DFT results

Calculations on the (001) In2 Pd1 Sr1 surface (space group Cmcm) (In-terminated, with SrPd beneath) with r2SCAN yield a specific surface energy of 1.0 J/m².

With r²SCAN+rVV10, we obtain for the (011) surface of C3H4KN3OS3 (space group P-1) (ending in H (out of HN) over S (out of HS), H (out of HS), N (out of HN) and C) a specific surface energy of 0.2 J/m².

With r2SCAN, we obtain for the (010) orthorhombic lanthanum orthotantalate surface (O-terminated, with La beneath) a specific surface energy of 0.8 J/m².

With r²SCAN+U, we obtain for the (001) F4 Fe1 Sn1 surface (space group P-1) (Sn-terminated, with 2 F beneath) a specific surface energy of 0.2 J/m².

Calculations on the (10-10) surface of CsMnI<sub>3</sub> (cesium manganese triiodide) (space group P6<sub>3</sub>/mmc) (CsI-terminated, with 2 I beneath) with r²SCAN+U+rVV10 yield a specific surface energy of 0.2 J/m².

Calculations on the (010) B19′ ZrCu surface (ZrCu-terminated, with ZrCu beneath) with r2SCAN yield a specific surface energy of 1.9 J/m².

Calculations on the (100) Ga1 S8 Ti4 surface (space group F-43m) (terminated by 2 S, with 2 S and 2 Ti beneath) with r2SCAN yield a specific surface energy of 0.4 J/m².

Calculations on the (10-1) surface of Ga4NbO8 (space group C2/m) (ending in O over Ga, O and Ga) with r2SCAN yield a specific surface energy of 0.8 J/m².

With r2SCAN, we obtain for the (0001) Co3 Fe1 Ga2 surface (space group P-3m1) (terminated by a half-occupied layer of Ga, with Co and Ga beneath) a specific surface energy of 2.0 J/m².

Calculations on the (001) Cu2 Ge2 La1 surface (space group I4/mmm) (terminated by a half-occupied layer of La, with Ge beneath) with r2SCAN yield a specific surface energy of 1.4 J/m².

Calculations on the (110) Ir8 Mn1 surface (space group I4/mmm) (terminated by 3 Ir, with MnIr<sub>2</sub> beneath) with r2SCAN yield a specific surface energy of 3.1 J/m².

Calculations on the (001) surface of Ge4Se3S (space group P-1) (ending in Ge over Ge and 2 Se) with r²SCAN+rVV10 yield a specific surface energy of 0.2 J/m².

With r2SCAN, we obtain for the (011) Hf1 Mn1 Ti2 surface (space group Immm) (terminated by a half-occupied layer of Hf, with Ti beneath) a specific surface energy of 2.5 J/m².

Calculations on the (110) C<sub>24</sub>H<sub>22</sub>Na<sub>2</sub>O<sub>12</sub>P<sub>4</sub> surface (space group P-1) (terminated by H (out of H<sub>3</sub>C<sub>2</sub>PO), with 2 O, HO, a half-occupied layer of H, a half-occupied layer of H, HC, P, H<sub>2</sub>C<sub>2</sub>PO (out of H<sub>3</sub>C<sub>2</sub>PO) and C beneath) with r²SCAN+rVV10 yield a specific surface energy of 0.2 J/m².

Calculations on the (112) Al1 F1 O4 Sr3 surface (space group I4/mcm) (terminated by a half-occupied layer of Sr<sub>4</sub>O<sub>2</sub>, with 2 O beneath) with r2SCAN yield a specific surface energy of 1.0 J/m².

With r2SCAN, we obtain for the (0001) surface of PdAs<sub>2</sub>O<sub>6</sub> (palladium(II) metaarsenate) (space group P-31m) (terminated by a half-occupied layer of Pd, with 3 O beneath) a specific surface energy of 0.9 J/m².

Calculations on the (100) surface of SrVN2 (space group P21/c) (ending in Sr over N) with r2SCAN yield a specific surface energy of 0.7 J/m².

With r2SCAN, we obtain for the (101) B2 Ir2 Zn1 surface (space group I4/mmm) (terminated by a half-occupied layer of Zn, with B beneath) a specific surface energy of 2.1 J/m².

Calculations on the (101) Fe1 Ta8 surface (space group I4/mmm) (terminated by 3 Ta, with Ta<sub>2</sub>Fe beneath) with r2SCAN yield a specific surface energy of 2.9 J/m².

Calculations on the (102) Be1 Hg1 Te2 surface (space group I-42d) (Te-terminated, with Hg<sub>2</sub>Be<sub>2</sub>Te<sub>2</sub> beneath) with r²SCAN+rVV10 yield a specific surface energy of 0.4 J/m².

With r2SCAN, we obtain for the (001) surface of ScRhSi2 (space group Pnma) (ending in Sc over Si) a specific surface energy of 2.0 J/m².

With r²SCAN+rVV10, we obtain for the (001) surface of C5H10ErNO8 (space group P21) (ending in HO (out of CHO) over H, C (out of CHO) and H) a specific surface energy of 0.3 J/m².

Calculations on the (0001) Au2 Ga2 Sn1 surface (space group P6<sub>3</sub>/mmc) (Ga-terminated, with Au beneath) with r2SCAN yield a specific surface energy of 0.8 J/m².

With r2SCAN, we obtain for the (20-1) surface of Sc2NiGeSi (space group C2/m) (ending in Sc over Si) a specific surface energy of 1.2 J/m².

Calculations on the (0001) corundum-type gallia surface (Ga-terminated, with 3 O beneath) with r2SCAN yield a specific surface energy of 1.2 J/m².

Calculations on the (100) surface of Tl2Cu2Hf3Se8 (space group C2/m) (ending in Se over Tl) with r²SCAN+rVV10 yield a specific surface energy of 0.5 J/m².

Calculations on the (001) Al1 Te4 Y5 surface (space group I4/m) (Al1 Te4 Y5-terminated, with Al1 Te4 Y5 beneath) with r²SCAN+rVV10 yield a specific surface energy of 0.7 J/m².

Calculations on the (110) Co1 N1 Sr2 Zn1 surface (space group P4/mmm) (terminated by a half-occupied layer of Sr, with CoZnN beneath) with r2SCAN yield a specific surface energy of 0.9 J/m².

With r2SCAN, we obtain for the (110) surface of KInP<sub>2</sub>O<sub>7</sub> (potassium indium pyrophosphate) (space group P2<sub>1</sub>/c) (O-terminated, with a half-occupied layer of K<sub>2</sub>O<sub>2</sub> and K beneath) a specific surface energy of 0.5 J/m².

Calculations on the (001) Se3 Sn2 Sr1 surface (space group Immm) (SnSe-terminated, with SrSe beneath) with r²SCAN+rVV10 yield a specific surface energy of 0.5 J/m².

With r2SCAN, we obtain for the (111) surface of Mg2C (space group Fm-3m) (ending in Mg over C) a specific surface energy of 1.0 J/m².

Calculations on the (100) Ru2 Sc3 Sn1 surface (space group P4/mmm) (terminated by a half-occupied layer of Sc, with Ru<sub>2</sub>Sn beneath) with r2SCAN yield a specific surface energy of 1.6 J/m².